Simulation summary

crystal  space group  functional  remark  magnetic moment per atom [μB per atom]
Na2Sn2Se3  C2/c  rev-vdW-DF2  -  0.00
Mn4Fe3Sb3  I4/mmm  r2SCAN+rVV10  the magnetic order is undecided  0.29
MnPd4AlB2  P-3m1  r2SCAN  -  0.00
LaVS4  P1  r2SCAN+rVV10  -  0.00
MnInO2(BO3)  P-1  r2SCAN+U  -  0.00
Ir2O3  Pn-3m  r2SCAN  -  0.00
Cu5Si2  P4/mmm  r2SCAN  -  0.00
CaGe2  P-3m1  r2SCAN  -  0.00